Computed values

InGaSSe (R3m); r2SCAN+rVV10; calculated smallest valence-to-conduction band gap at the same k-point: 1.156 eV
AlCo3 (P-6m2); DFT (r2SCAN); near-Fermi-level density of states (DOS, window half-width ≈ 0.2 eV): 0.710 states/eV per atom; ⟨v_F⟩: 3.179 10⁵ m/s; degree of spin polarisation around E_F: -48.85 %; maximum atom-resolved spin moment: 1.959 μB
Zr2Hf2C3As (R-3m); PET-MAD-S 1.6 (machine-learned potential) (remark: without LO-TO splitting); highest phonon wavenumber at q = 0 (without LO–TO splitting): 604 1/cm
Hf4VCN4 (R3m), on the lattice of Hf4ZrCN4; DFT-PBE; near-Fermi-level density of states (DOS, window half-width ≈ 0.2 eV): 0.485 states/eV per atom; degree of spin polarisation around E_F: 19.26 %; maximum atom-resolved spin moment: 0.466 μB
CsScMo2O8 (cesium scandium molybdate) (P-3m1); DFT (LDA); calculated band gap: 3.50 eV
V2S3O10 (C2/c); PBE+U; volume per atom: 12.6 Å^3/atom
Pt3FeMn2 (Cmmm); DFT (LDA) (remark: doubtful); total magnetic moment per atom: 1.46 μB per atom
Ba2SmCu3O7 (samarium barium copper oxide) (Pmmm); DFT (r2SCAN); total magnetic moment per atom: 0.33 μB per atom
ZnCr2O4 (zinc chromite) (Fd-3m), +2.4% biaxial strain in the (001) plane; rigid-ion Morse (force field) (remark: not the ground state); ΔE vs. the undeformed cell: 8.810 meV atom⁻¹; mean in-plane stress (negative in compression): 5.509 GPa
H4InNF4 (I4/mcm); PBEsol+D3(BJ) (remark: doubtful: it includes the strain energy of another functional's geometry); E_f: -1.56 eV/atom
Ni5Pt (Cmmm), +1% uniaxial strain along [001]; DFT-PBE; largest Ni–ligand distance in the first coordination shell: 2.592 Å; average Poisson strain: -0.355 %
cubic lanthanum aluminate (Pm-3m), -2% uniaxial strain along [001]; PBEsol+D4; calculated band gap: 3.21 eV; vs observed: unstrained LaAlO3 (amorphous): band gap = 5.6 eV
Hf3Si3N8 (P-6); DFT-PBEsol; calculated smallest valence-to-conduction band gap at the same k-point: 2.283 eV
Hf2CoIr3Si4 (C222); MACE-MPA-0 (machine-learned potential); E_f: -0.83 eV/atom
ordered W0.5Mo0.5S2, ultrathin sheet, +0.5% biaxial strain in its plane; PBE0@PBE; calculated smallest valence-to-conduction band gap at the same k-point: 2.923 eV
ordered W0.5Mo0.5O3, ultrathin sheet, +0.8% biaxial strain in its plane; DFT (LDA); direction-averaged hole mass m_h (harmonic mean): 1.190 m_0
NiPd2PtSi4 (Pm); DFT-PBE; near-Fermi-level density of states (DOS, window half-width ≈ 0.2 eV): 0.282 states/eV per atom
Bi2DyO4I (P4/mmm); DFT-PBEsol; total magnetic moment per atom: 0.63 μB per atom
ordered Sc0.5Al0.5N (P3m1), on the lattice of GaAlN2; DFT-PBE; softest optical mode frequency at q = 0 (negative if unstable): 179.1 1/cm; direction-averaged optical dielectric constant: 5.825; orientationally averaged refractive index in the long-wavelength limit: 2.413; refractive index difference n_e − n_o: -0.035
Si2N2O (disilicon dinitride oxide) (Cmc21), +3.6% biaxial strain in the (010) plane, other dimensions held; PBE+D4; ΔE vs. the undeformed cell: 32.27 meV atom⁻¹; mean in-plane stress (negative in compression): 12.03 GPa
NiFe2Ru (P4/mmm), at 10 GPa; DFT-PBE; volume per atom: 11.6 Å^3/atom
CuSn (P4/nmm); LDA (VWN); near-Fermi-level density of states (DOS, window half-width ≈ 0.2 eV): 0.418 states/eV per atom; ⟨v_F⟩: 9.114 10⁵ m/s
Li8GeO6 (P63cm); hybrid DFT (HSE06); calculated band gap: 5.71 eV
ZrGeO4 (zirconium germanate) (R-3m); rigid-ion Morse (force field); softest optical mode frequency at q = 0 (negative if unstable): 18.79 1/cm
AlNbO4 (aluminum niobate) (Cmmm), +1% uniaxial strain along [001]; GW (G0W0 from PBE); calculated smallest valence-to-conduction band gap at the same k-point: 3.080 eV
FeNbS2Se2 (P-6m2); optB86b-vdW; calculated band gap: 0.00 eV
rutile iron(II) fluoride; DFT-PBE (remark: not the ground state); a: 4.732 Å; unit-cell parameter c: 3.368 Å; density: 4.133 g/cm³; nearest-neighbor distance averaged over all atoms: 2.009 Å; vs observed: a = 4.7, c = 3.31 Å (rutile), density = 4.28 g/cm³ (rutile)
SnWTe4 (P3m1), at 1.5 GPa; WC+SOC (remark: doubtful: the result may have an error that comes from the set-up or the analysis); near-Fermi-level density of states (DOS, window half-width ≈ 0.2 eV): 0.613 states/eV per atom
CrTiC (P3m1); SevenNet-0 (machine-learned potential); Voigt–Reuss–Hill shear modulus: 81.59 GPa; Hill-averaged Young's modulus: 201.3 GPa; c11: 263.7 GPa; c12: 51.23 GPa; c13: 67.78 GPa; c33: 232.7 GPa
LiAlS2 (lithium aluminum disulfide) (Pmmm); HSE06@PBE; calculated band gap: 1.53 eV
In2GeGa2Te5 (R3m); PET-OMat-S (machine-learned potential); volume per atom: 28.4 Å^3/atom
SiTiN2F2 (Cmmm), on the lattice of SiGeN2F2; DFT (LDA); near-Fermi-level density of states (DOS, window half-width ≈ 0.2 eV): 0.325 states/eV per atom; maximum atom-resolved spin moment: 0.000 μB